| compound | symmetry | functional | result |
|---|---|---|---|
| Hf2SnGeO8 | Cmmm | rev-vdW-DF2 | hole eff. mass (directional harmonic avg.) 1.783 m_0 |
| Ge1 O8 Si1 W2 | Pmmm | GGA-PBEsol | mean atomic volume 10.1 Å^3/atom |